First-principles data

compound, symmetry, theory, theoretical band gap [eV]
PtAg7, Fm-3m, revTPSS, 0.0
SrNi2F6, P-31m, HSE06, 6.3
MoCr₃, Cmcm, r²SCAN, 0.0
Ir2S3, Pbcn, HSE06, 1.8